Simulation summary

Calculations on the reaction O-H* + Si3H8 → O-SiH2(SiH3)* + SiH4 (first ligand exchange) on (101)-oriented alpha-cristobalite SiO<sub>2</sub> with a silanol number of 4.9 OH/nm2 (all single silanols) (1.63 nm² cell) with HSE06-D3(BJ)//r²SCAN+rVV10 with a ωB97M-V cluster correction (remark: not checked against measurements) yield an adsorption energy prior to reaction (negative values indicate binding) of -0.58 eV, an E<sub>rxn</sub> (non-interacting reactants to non-interacting products) of -1.17 eV, a ΔE<sub>rxn</sub> from separated reactants to products still adsorbed on the surface of -1.44 eV and an E<sub>des</sub> of the gas-phase product of 0.26 eV.

With PBEsol on HSE06 geometries, we obtain for the silicon-fluorine pair (Si<sub>Hf</sub>–F<sub>O</sub>) in polar orthorhombic HfO<sub>2</sub> (Pca2<sub>1</sub>) (charge 0, spin 1/2, on the O site with 3 Hf at a mean 2.10 Å, about C1 symmetry, nucleus: F with 2 Hf at 2.07 to 2.17 Å, part of the defect, 2.63 Å from the atom with the most spin) (remark: this charge is never the stable one; the electron may be partly the host's own) a Voronoi atomic spin population ρ of 0.040 electrons.

With rev-vdW-DF2//r²SCAN+rVV10, we obtain for the reaction O-H* + Sn(OMe)4 → O-Sn(OMe)3* + MeOH (first ligand exchange) on hydroxylated α-Al<sub>2</sub>O<sub>3</sub>(0001) (15.3 bridging OH nm⁻²) (1.37 nm² cell) (remark: r2SCAN+rVV10 missed its lab check on barriers; the path ends above the lowest product, and the step's own rise may be far lower) an effective barrier with desorption included (largest climb from any state to a later one along the reaction path) of 0.81 eV.

With transition-state theory on PBEsol, we obtain for an isolated Ti adatom on Pt(111) under 3% biaxial tensile strain (remark: not checked against measurements; the prefactor is assumed, and may be tenfold off) a site-exchange rate per path with a top-layer atom, 25 °C of 0.018 s⁻¹, a site-exchange rate per path with a top-layer atom, 100 °C of 14 s⁻¹, a site-exchange rate per path with a top-layer atom, 250 °C of 28000 s⁻¹ and a site-exchange rate per path with a top-layer atom, 400 °C of 1.9e+06 s⁻¹.